Relaxed structures from a DFT study of randomly placed Ru atoms on Ni sites in NiAl (Pm-3m); 2.8 per 100 lattice sites, or 6% of the Ni sites

They can include metastable forms, forms that only their symmetry keeps from distorting, and reference structures, such as a clean host or a free molecule. Many lattices were held, and may come from another functional. Learned potentials proposed many of the starting structures, and made any amorphous part.

A periodic cell (106 Al, 100 Ni and 6 Ru atoms), relaxed in PBEsol with the lattice free:
212
Lattice="0.0046 -11.4901 5.7277 2.8646 -5.7447 -11.4525 14.3688 2.8723 2.8747" pbc="T T T"
Al 4.314 -7.153 -10.049
Ru 2.851 -8.619 -8.602
Ni 5.721 -8.618 -8.602
Ni 2.885 -5.746 -8.608
Ni 5.76 -5.705 -8.607
Ru 8.627 -5.738 -8.607
Ni 11.489 -5.748 -8.589
Al 4.278 -12.947 -7.179
Al 4.293 -10.086 -7.168
Al 7.205 -10.061 -7.185
Al 7.182 -7.17 -7.156
Al 12.918 -7.198 -7.156
Al 4.299 -7.135 -7.154
Al 12.925 -4.305 -7.151
Al 15.766 -4.283 -7.171
Al 10.078 -7.202 -7.142
Al 4.291 -4.31 -7.15
Al 7.176 -4.297 -7.128
Al 10.088 -4.296 -7.138
Ni 2.84 -14.372 -5.73
Ni 5.739 -14.358 -5.73
Ni 2.861 -11.523 -5.703
Ru 5.746 -11.532 -5.716
Ni 8.623 -11.508 -5.719
Ni 11.468 -11.489 -5.722
Ni 2.869 -8.621 -5.723
Ru 5.748 -8.59 -5.711
Ni 8.625 -8.623 -5.706
Ni 11.472 -8.631 -5.72
Ni 14.348 -8.64 -5.725
Ni 11.538 -5.754 -5.707
Ni 14.359 -5.764 -5.733
Ni 2.84 -5.707 -5.696
Ni 5.709 -5.74 -5.697
Ni 8.65 -5.731 -5.73
Ni 2.868 -2.862 -5.714
Ni 5.742 -2.914 -5.72
Ni 8.638 -2.869 -5.707
Ni 11.486 -2.865 -5.725
Ni 14.332 -2.849 -5.707
Al 4.295 -15.784 -4.297
Al 7.175 -15.768 -4.314
Al 4.281 -12.957 -4.262
Al 7.202 -12.954 -4.26
Al 10.067 -12.924 -4.281
Al 12.928 -12.912 -4.289
Al 4.282 -10.065 -4.25
Al 10.056 -10.062 -4.279
Al 12.923 -10.054 -4.286
Al 15.789 -10.056 -4.29
Al 4.284 -7.156 -4.257
Al 7.202 -7.151 -4.268
Al 10.066 -7.186 -4.289
Al 12.935 -7.198 -4.281
Al 15.779 -7.204 -4.269
Al 1.43 -4.279 -4.252
Al 4.297 -4.296 -4.27
Al 7.195 -4.305 -4.284
Al 10.079 -4.314 -4.288
Al 12.918 -4.325 -4.294
Al 15.792 -4.297 -4.284
Al 10.063 -1.431 -4.284
Al 12.899 -1.404 -4.29
Al 15.805 -1.414 -4.296
Al 7.209 -10.066 -4.249
Ni 2.859 -14.38 -2.853
Ni 8.634 -14.372 -2.853
Ni 11.515 -14.34 -2.853
Ni 11.498 -11.483 -2.851
Ni 14.358 -11.49 -2.854
Ni 2.854 -8.622 -2.853
Ni 11.491 -8.621 -2.855
Ni 14.383 -8.608 -2.85
Ni 11.49 -5.77 -2.853
Ni 8.633 -5.744 -2.878
Ni 5.745 -2.863 -2.852
Ni 8.673 -2.89 -2.857
Ni 5.732 -14.369 -2.836
Ni 14.356 -14.345 -2.836
Ni 2.849 -11.495 -2.835
Ni 5.746 -11.519 -2.826
Ni 8.64 -11.516 -2.836
Ni 5.75 -8.609 -2.847
Ni 8.635 -8.614 -2.843
Ni 2.876 -5.738 -2.835
Ni 5.751 -5.703 -2.836
Ni 14.368 -5.738 -2.832
Ni 2.85 -2.875 -2.845
Ni 11.502 -2.873 -2.848
Ru 14.353 -2.863 -2.84
Al 4.3 -12.94 -1.415
Al 7.192 -12.945 -1.412
Al 10.07 -12.928 -1.421
Al 12.928 -12.91 -1.42
Al 15.792 -12.922 -1.418
Al 1.423 -10.063 -1.42
Al 4.304 -10.059 -1.427
Al 7.194 -10.06 -1.427
Al 10.067 -10.053 -1.424
Al 15.793 -10.06 -1.412
Al 12.93 -10.045 -1.427
Al 1.431 -7.185 -1.428
Al 4.305 -7.175 -1.428
Al 7.196 -7.168 -1.436
Al 10.064 -7.184 -1.426
Al 12.934 -7.192 -1.419
Al 15.8 -7.189 -1.407
Al 1.427 -4.307 -1.417
Al 4.305 -4.304 -1.418
Al 7.205 -4.307 -1.433
Al 10.069 -4.321 -1.425
Al 12.909 -4.331 -1.395
Al 15.811 -4.319 -1.386
Al 7.219 -1.458 -1.418
Al 1.432 -1.421 -1.423
Al 4.291 -1.444 -1.411
Al 10.064 -1.437 -1.423
Al 12.899 -1.407 -1.389
Ni 2.853 -11.497 -0.006
Ni 5.754 -11.496 -0.005
Ni 8.644 -11.494 -0.006
Ni 11.496 -11.481 0.01
Ni 14.356 -11.472 0.001
Ni 2.866 -8.622 -0.002
Ni 5.756 -8.603 -0.041
Ni 8.629 -8.614 -0.005
Ni 11.496 -8.619 0.009
Ni 14.362 -8.626 0.02
Ni 2.872 -5.756 0.014
Ni 11.496 -5.758 0.009
Ni 14.36 -5.769 0.034
Ni 5.758 -5.744 -0.006
Ni 8.63 -5.75 0.001
Ni 2.885 -2.873 0.007
Ni 5.756 -2.897 -0.005
Ni 8.634 -2.884 0.003
Ni 11.478 -2.878 0.026
Ni 14.353 -2.871 0.018
Ni 2.845 0.046 -0.008
Ni 5.765 0.008 -0.001
Ni 8.656 0.003 0.003
Ni 11.483 0.014 0.018
Ni 14.354 0.021 0.062
Al 7.213 -12.951 1.422
Al 1.43 -12.925 1.448
Al 4.296 -12.944 1.424
Al 1.427 -10.059 1.425
Al 12.922 -10.053 1.449
Al 4.301 -10.041 1.401
Al 7.209 -10.036 1.405
Al 10.057 -10.045 1.434
Al 1.425 -7.185 1.413
Al 4.322 -7.191 1.414
Al 7.192 -7.184 1.42
Al 10.063 -7.182 1.432
Al 12.927 -7.195 1.448
Al 1.445 -4.334 1.402
Al 4.313 -4.317 1.43
Al 7.195 -4.318 1.428
Al 10.06 -4.325 1.436
Al 12.921 -4.321 1.44
Al 7.215 -1.461 1.412
Al 4.297 -1.443 1.407
Al 10.055 -1.445 1.439
Al 12.914 -1.431 1.446
Al 10.06 1.454 1.44
Al 12.914 1.453 1.448
Al 15.792 -10.066 1.453
Ni 2.862 -8.618 2.836
Ni 2.886 -5.78 2.848
Ni 5.767 -5.753 2.839
Ni 5.751 -2.863 2.846
Ni 14.351 -2.885 2.835
Ni 2.882 -11.482 2.863
Ru 5.759 -11.49 2.876
Ni 8.625 -11.484 2.865
Ni 11.461 -11.465 2.88
Ni 14.361 -11.49 2.887
Ni 5.76 -8.631 2.853
Ni 8.639 -8.598 2.862
Ni 11.492 -8.613 2.873
Ni 14.359 -8.646 2.884
Ni 8.626 -5.751 2.863
Ni 11.493 -5.755 2.869
Ni 14.358 -5.751 2.872
Ni 8.64 -2.9 2.863
Ni 11.486 -2.889 2.865
Ni 11.45 0.005 2.856
Ni 14.361 0.009 2.877
Al 1.428 -10.039 4.28
Al 4.302 -10.028 4.302
Al 7.221 -10.031 4.306
Al 10.061 -10.038 4.304
Al 12.925 -10.049 4.32
Al 4.338 -7.205 4.269
Al 7.195 -7.177 4.286
Al 10.06 -7.173 4.304
Al 12.932 -7.184 4.307
Al 7.182 -4.316 4.291
Al 10.053 -4.322 4.303
Al 12.921 -4.316 4.291
Al 12.899 -1.457 4.266
Ni 5.782 -8.604 5.729
Ni 8.633 -8.603 5.731
Ni 11.486 -8.604 5.732
Ni 14.376 -8.614 5.741
Ni 11.497 -5.744 5.732
Ni 14.362 -5.723 5.724
Ni 14.345 -2.87 5.712
Al 7.228 -10.03 7.147
Al 12.924 -7.174 7.159
Ni 14.358 -8.591 8.583

A periodic cell (106 Al, 100 Ni and 6 Ru atoms), relaxed in PBEsol with the lattice free:
212
Lattice="-2.8659 5.7327 -11.4666 2.8699 -11.4666 -5.7349 -14.3764 -2.8767 0.0065" pbc="T T T"
Al -12.93 -7.173 -15.773
Al -10.088 -7.156 -15.803
Al -7.171 -7.156 -15.794
Al -4.325 -7.193 -15.751
Al -7.188 -4.292 -15.783
Al -4.323 -4.269 -15.766
Al -1.4 -4.279 -15.757
Ru -8.644 -8.61 -14.351
Ni -8.629 -5.743 -14.353
Ni -2.871 -5.716 -14.359
Ni -11.497 -8.627 -14.344
Ni -14.36 -5.742 -14.337
Ni -11.508 -5.719 -14.347
Ni -5.749 -5.703 -14.35
Ni 0.049 -5.733 -14.326
Ni -14.368 -2.886 -14.314
Ni -11.493 -2.873 -14.339
Ni -8.621 -2.891 -14.322
Ni -5.749 -2.865 -14.34
Ni -2.865 -2.855 -14.331
Al -10.093 -10.06 -12.874
Al -12.928 -10.04 -12.892
Al -12.917 -7.172 -12.905
Al -10.086 -7.153 -12.894
Al -7.195 -7.135 -12.911
Al -4.311 -7.148 -12.936
Al -1.404 -7.145 -12.923
Al -12.934 -4.312 -12.903
Al -10.063 -4.304 -12.913
Al -7.193 -4.3 -12.909
Al -4.305 -4.303 -12.914
Al -1.42 -4.3 -12.915
Al -15.808 -1.46 -12.902
Al -12.939 -1.448 -12.91
Al -10.052 -1.444 -12.912
Al -7.181 -1.445 -12.902
Al -4.311 -1.446 -12.904
Al -1.429 -1.445 -12.902
Al -7.172 1.42 -12.898
Al -4.306 1.421 -12.901
Ni -8.634 -8.601 -11.472
Ru -5.773 -8.6 -11.457
Ru -2.836 -8.599 -11.465
Ni 0.009 -8.589 -11.459
Ni -14.364 -5.76 -11.479
Ni -11.496 -5.736 -11.468
Ni -8.647 -5.715 -11.47
Ni -5.764 -5.727 -11.474
Ni -2.857 -5.723 -11.496
Ni 0.026 -5.706 -11.47
Ni -14.373 -2.892 -11.461
Ni -11.501 -2.877 -11.503
Ni -8.626 -2.871 -11.463
Ni -5.733 -2.903 -11.487
Ni -2.87 -2.896 -11.477
Ni -14.378 -0.006 -11.494
Ni -11.505 -0.025 -11.496
Ni -8.617 -0.005 -11.487
Ni -5.735 0.003 -11.471
Ni -2.88 -0.016 -11.489
Ni -8.615 2.834 -11.463
Ni -2.849 2.843 -11.477
Ni -14.408 2.859 -11.494
Ni -11.496 2.853 -11.47
Ni -11.491 -8.596 -11.445
Ni -5.733 2.864 -11.446
Al -1.453 -1.469 -10.053
Al -12.926 -1.431 -10.059
Al -10.084 -1.425 -10.059
Al -7.156 -1.432 -10.06
Al -12.965 1.407 -10.069
Al -10.05 1.396 -10.06
Al -1.445 1.43 -10.061
Al -4.309 -10.054 -9.995
Al -12.937 -10.019 -10.017
Al -10.07 -10.029 -10.018
Al -7.221 -10.047 -10.001
Al -12.93 -7.166 -10.025
Al -10.064 -7.164 -10.027
Al -7.214 -7.142 -10.012
Al -4.306 -7.133 -10.008
Al -1.411 -7.128 -10.016
Al -12.916 -4.33 -10.047
Al -10.091 -4.314 -10.043
Al -7.174 -4.315 -10.043
Al -4.312 -4.307 -10.036
Al -1.434 -4.296 -10.034
Al -4.303 -1.453 -10.044
Al -15.804 1.42 -10.043
Al -7.172 1.413 -10.032
Al -4.293 1.421 -10.039
Al -4.275 4.284 -10.02
Ni -11.507 -11.458 -8.588
Ni -8.638 -11.471 -8.591
Ni -5.756 -11.478 -8.576
Ni -11.5 -8.595 -8.586
Ni -8.648 -8.573 -8.589
Ni -5.769 -8.591 -8.587
Ni -2.857 -8.584 -8.588
Ni 0.019 -8.572 -8.591
Ni -11.498 -5.765 -8.581
Ni -14.366 -5.746 -8.585
Ni -8.635 -5.722 -8.585
Ni -5.741 -5.726 -8.577
Ni -2.876 -5.711 -8.577
Ni 0.003 -5.698 -8.596
Ru -14.363 -2.888 -8.591
Ni -11.506 -2.855 -8.589
Ru -8.643 -2.869 -8.594
Ni -5.76 -2.873 -8.594
Ni -2.902 -2.89 -8.593
Ni -14.388 -0.032 -8.6
Ni -11.519 0.013 -8.601
Ni -8.61 -0.038 -8.613
Ni -5.701 -0.017 -8.611
Ni -2.855 -0.016 -8.604
Ni -8.641 2.832 -8.61
Ni -5.732 2.844 -8.597
Ni -2.85 2.87 -8.618
Al -10.077 -12.902 -7.173
Al -12.935 -10.025 -7.156
Al -10.064 -10.026 -7.165
Al -7.201 -10.03 -7.167
Al -4.312 -10.029 -7.17
Al -1.449 -10.011 -7.183
Al 1.459 -10.014 -7.187
Al -7.198 -7.158 -7.157
Al -4.317 -7.157 -7.164
Al -1.431 -7.151 -7.163
Al -1.436 -4.301 -7.155
Al -4.3 -1.444 -7.156
Al -10.071 1.384 -7.158
Al -7.176 1.394 -7.186
Al -4.27 1.407 -7.173
Al -12.939 -7.177 -7.144
Al -10.064 -7.166 -7.146
Al -12.919 -4.331 -7.129
Al -10.083 -4.316 -7.125
Al -7.178 -4.309 -7.128
Al -4.32 -4.297 -7.147
Al -1.453 -1.466 -7.142
Al -12.934 -1.426 -7.131
Al -10.088 -1.42 -7.135
Al -7.162 -1.421 -7.14
Al -1.452 1.438 -7.139
Ni -5.741 -11.456 -5.755
Ni -5.759 -8.597 -5.762
Ni -2.893 -8.575 -5.757
Ni -11.488 -11.452 -5.733
Ni -8.641 -11.464 -5.742
Ni -2.866 -11.468 -5.738
Ru 0.003 -11.467 -5.735
Ni -11.496 -8.604 -5.726
Ni -8.629 -8.604 -5.721
Ni 0.01 -8.597 -5.735
Ni -8.626 -5.75 -5.699
Ni 0.004 -5.753 -5.724
Ni -11.502 -5.744 -5.712
Ni -5.758 -5.737 -5.719
Ni -2.881 -5.734 -5.724
Ni -14.379 -2.886 -5.721
Ni -11.51 -2.874 -5.681
Ni -5.736 -2.851 -5.702
Ni -2.871 -2.883 -5.721
Ni 0 -2.889 -5.708
Ni -8.63 -2.845 -5.724
Ni -14.403 0.009 -5.701
Ni -11.522 -0.034 -5.697
Ni -8.633 -0.001 -5.7
Ni -5.725 -0.011 -5.717
Ni -2.863 -0.028 -5.685
Al -10.065 -10.032 -4.298
Al -7.189 -10.035 -4.312
Al -12.937 -7.192 -4.285
Al -10.068 -7.178 -4.287
Al -7.184 -7.178 -4.294
Al -4.324 -7.174 -4.3
Al -1.442 -7.17 -4.303
Al 1.442 -7.164 -4.298
Al -12.942 -4.323 -4.287
Al -10.061 -4.306 -4.283
Al -7.192 -4.298 -4.289
Al -4.317 -4.312 -4.292
Al -1.436 -4.321 -4.294
Al -1.433 -1.452 -4.288
Al -12.954 -1.437 -4.28
Al -10.066 -1.44 -4.272
Al -7.187 -1.439 -4.281
Al -4.304 -1.446 -4.278
Al -4.281 1.421 -4.267
Al -1.436 1.436 -4.288
Ni -11.508 -5.749 -2.865
Ni -8.627 -5.746 -2.866
Ni -5.751 -5.737 -2.867
Ni -2.88 -5.749 -2.867
Ni -0.002 -5.749 -2.865
Ni -14.367 -2.88 -2.89
Ni -11.512 -2.877 -2.86
Ni -8.628 -2.873 -2.852
Ni -5.745 -2.876 -2.858
Ni -2.872 -2.9 -2.876
Ni -0.003 -2.886 -2.866
Ni -5.755 -0.019 -2.852
Ni -2.868 -0.008 -2.854
Al -1.417 -1.462 -1.452
Al -12.95 -4.316 -1.443
Al -10.072 -4.306 -1.443
Al -7.192 -4.31 -1.44
Al -4.319 -1.465 -1.441
Al -10.071 -1.44 -1.43
Al -7.186 -1.447 -1.426
Ni -0.003 -0.001 -0.008

A periodic cell (106 Al, 100 Ni and 6 Ru atoms), relaxed in PBEsol with the lattice free:
212
Lattice="0.0005 -5.7419 11.4832 -8.6224 8.6179 5.7437 -11.4893 -8.6116 -2.8707" pbc="T T T"
Al -12.931 -7.174 -1.422
Al -10.071 -7.203 -1.409
Ni -11.493 -8.618 -0.002
Ni -14.372 -5.735 0.006
Ni -11.505 -5.741 0.014
Ni -8.61 -5.741 -0.005
Ni -8.612 -2.85 -0.001
Ni -5.732 -2.865 0.006
Ni -0.036 -0.022 0.031
Al -12.939 -7.175 1.428
Al -10.044 -7.18 1.415
Al -15.81 -4.298 1.431
Al -12.932 -4.303 1.435
Al -10.051 -4.3 1.424
Al -7.171 -4.306 1.417
Al -4.303 -4.314 1.433
Al -12.928 -1.434 1.437
Al -10.054 -1.424 1.435
Al -7.178 -1.42 1.429
Al -4.313 -1.426 1.443
Al -4.317 1.451 1.44
Al -1.448 -1.441 1.451
Ni -11.475 -8.595 2.827
Ni -11.487 -5.753 2.839
Ni -8.609 -5.733 2.816
Ni -8.597 -2.868 2.842
Ni -5.762 -2.874 2.845
Ni -8.615 -8.623 2.865
Ni -5.743 -5.751 2.852
Ni -14.377 -5.738 2.852
Ni -17.238 -2.866 2.884
Ni -14.376 -2.868 2.858
Ni -11.482 -2.872 2.869
Ni -2.885 -2.875 2.871
Ni -17.237 0.005 2.87
Ni -14.331 -0.012 2.889
Ni -11.485 0.02 2.857
Ni -8.62 0.013 2.862
Ni -5.757 0.01 2.866
Ni -2.889 0.02 2.877
Ni -8.63 2.886 2.868
Ni -5.753 2.904 2.865
Al -10.081 -10.062 4.28
Al -12.895 -10.038 4.291
Al -12.912 -7.151 4.274
Al -10.061 -7.152 4.271
Al -7.164 -7.167 4.269
Al -15.803 -4.307 4.306
Al -12.941 -4.324 4.278
Al -10.02 -4.327 4.271
Al -7.18 -4.318 4.288
Al -4.336 -4.333 4.274
Al -18.672 -1.436 4.312
Al -15.794 -1.441 4.31
Al -12.933 -1.427 4.292
Al -10.02 -1.418 4.282
Al -7.188 -1.435 4.293
Al -4.347 -1.416 4.283
Al -1.431 -1.421 4.279
Al -15.778 1.417 4.329
Al -12.918 1.436 4.312
Al -10.053 1.444 4.301
Al -4.328 1.448 4.3
Al -7.191 1.459 4.291
Al -12.916 4.311 4.324
Al -10.069 4.307 4.318
Al -7.194 4.318 4.308
Ni -11.512 -11.497 5.743
Ru -14.355 -8.6 5.748
Ni -11.492 -8.581 5.735
Ru -8.629 -8.616 5.739
Ni -8.595 -5.766 5.742
Ni -5.749 -5.752 5.738
Ni -14.377 -5.749 5.738
Ni -11.479 -5.715 5.734
Ni -17.221 -2.874 5.74
Ni -14.35 -2.894 5.742
Ru -11.47 -2.874 5.736
Ni -8.596 -2.897 5.737
Ni -5.765 -2.879 5.733
Ru -2.89 -2.881 5.729
Ni -0.021 -2.876 5.729
Ni -14.368 0.006 5.739
Ni -11.472 -0.009 5.739
Ni -8.598 0.024 5.734
Ni -5.788 0.022 5.72
Ni -2.891 -0.003 5.739
Ni -11.486 2.849 5.748
Ni -8.619 2.882 5.742
Ni -5.758 2.879 5.734
Ni -17.232 -0.02 5.75
Ni -14.345 2.871 5.753
Ni -8.631 5.74 5.754
Ni -11.496 5.753 5.775
Al -12.91 -10.057 7.203
Al -10.101 -10.039 7.189
Al -15.821 -7.153 7.204
Al -10.068 -7.154 7.205
Al -7.157 -7.166 7.208
Al -4.303 -7.169 7.184
Al -12.908 -7.145 7.199
Al -15.8 -4.3 7.182
Al -12.933 -4.318 7.196
Al -10.021 -4.327 7.202
Al -7.182 -4.32 7.186
Al -4.333 -4.328 7.202
Al -1.429 -4.334 7.187
Al -18.677 -1.44 7.167
Al -15.795 -1.444 7.174
Al -12.933 -1.423 7.187
Al -10.015 -1.417 7.193
Al -7.182 -1.437 7.178
Al -4.364 -1.435 7.176
Al -15.798 1.43 7.167
Al -12.922 1.427 7.169
Al -10.041 1.432 7.175
Al -7.182 1.449 7.181
Al -4.342 1.458 7.157
Al -10.06 4.302 7.179
Al -7.184 4.311 7.179
Ni -11.485 -11.478 8.632
Ru -8.613 -11.479 8.632
Ni -14.363 -8.606 8.614
Ni -8.616 -8.612 8.621
Ni -5.7 -8.59 8.643
Ni -17.244 -5.734 8.622
Ni -14.351 -5.718 8.62
Ni -11.485 -5.75 8.64
Ni -8.616 -5.748 8.646
Ni -5.743 -5.741 8.629
Ni -2.855 -5.74 8.634
Ni -17.26 -2.866 8.603
Ni -14.363 -2.866 8.625
Ni -11.472 -2.865 8.605
Ni -8.601 -2.87 8.636
Ni -5.778 -2.89 8.638
Ni -2.874 -2.864 8.606
Ni -14.354 -0.003 8.587
Ni -11.487 0.014 8.617
Ni -8.594 0.005 8.614
Ni -5.741 0.006 8.619
Ni -11.493 2.85 8.592
Ni -8.62 2.871 8.611
Ni -5.763 2.891 8.634
Ni -8.618 5.74 8.6
Ni -11.508 -8.589 8.652
Al -15.786 -7.19 10.033
Al -18.705 -4.287 10.028
Al -15.786 -4.277 10.036
Al -12.916 -4.298 10.048
Al -15.785 -1.447 10.028
Al -12.917 -1.419 10.038
Al -10.053 -1.422 10.048
Al -12.935 1.439 10.039
Al -10.056 1.434 10.044
Al -10.049 4.285 10.019
Al -7.193 4.311 10.047
Al -12.928 -10.047 10.059
Al -10.074 -10.024 10.081
Al -7.15 -10.023 10.072
Al -12.934 -7.168 10.065
Al -10.054 -7.17 10.07
Al -7.171 -7.171 10.063
Al -4.295 -7.166 10.068
Al -10.054 -4.301 10.06
Al -7.184 -4.31 10.07
Al -4.304 -4.302 10.059
Al -1.439 -4.31 10.062
Al -4.326 -1.455 10.069
Al -7.187 -1.431 10.058
Al -7.185 1.437 10.052
Ni -14.354 -8.623 11.471
Ni -11.493 -8.605 11.511
Ru -17.245 -5.73 11.48
Ni -14.371 -5.734 11.486
Ni -11.509 -5.735 11.491
Ni -8.615 -5.731 11.494
Ni -5.737 -5.729 11.495
Ni -2.876 -5.735 11.498
Ni -17.249 -2.864 11.497
Ni -14.314 -2.856 11.469
Ni -11.488 -2.861 11.466
Ni -8.632 -2.859 11.489
Ni -5.757 -2.864 11.491
Ni -2.855 -2.882 11.49
Ni -14.372 0.01 11.48
Ni -11.511 0.029 11.478
Ni -8.624 0.005 11.485
Ni -5.76 -0.011 11.49
Ni -11.503 2.876 11.478
Ni -8.63 2.856 11.469
Al -15.783 -7.189 12.936
Al -18.723 -4.309 12.938
Al -15.754 -4.298 12.925
Al -12.923 -4.295 12.92
Al -10.062 -4.291 12.916
Al -7.187 -4.289 12.921
Al -15.752 -1.424 12.927
Al -12.92 -1.419 12.922
Al -10.074 -1.425 12.916
Al -7.197 -1.429 12.923
Al -4.311 -1.432 12.918
Al -10.067 1.437 12.921
Al -7.213 1.418 12.908
Ni -14.36 -2.863 14.368
Ni -11.51 -2.861 14.362
Ni -11.494 0.004 14.365
Ni -8.652 -0.009 14.361
Ni -5.757 0.013 14.358
Ni -8.625 2.866 14.361
Al -10.066 1.434 15.806
Al -7.212 1.419 15.817
